DFT (PBEsol) run on MoCo5PtAl (Amm2) finished: density of electronic states g(E) within roughly 0.2 eV on either side of the Fermi level = 1.217 states/eV per atom, DOS spin polarization near EF = -24.60 %, maximum local spin moment = 0.785 μB, magnetocrystalline anisotropy energy E_MCA (positive favors an easy axis) = 0.134 meV per atom, uniaxial magnetocrystalline anisotropy constant Ku (positive for easy axis) = 1.830 MJ/m³, orbital magnetic moment of the most magnetic element = 0.030 μB